Simulation summary

Crystal	Space group	System	Functional	Volume per atom [Å³/atom]
LiAlSn	P63mc	-	DFT (PBE)	21.7
MnCoSb	P42/mmc	-	r2SCAN meta-GGA	16.9
Mn6Co7	R-3m	-	DFT (PBE)	12.0
MgPb5	I4/mcm	-	r2SCAN meta-GGA	30.7
TbMg6	R-3m	no spin	DFT (PBE)	24.4
ScSiSe3	R-3	-	r2SCAN+rVV10	24.3
Li2AgF6	C2/m	-	r2SCAN meta-GGA	10.6
BaSn2As2	P-3m1	-	r2SCAN meta-GGA	31.9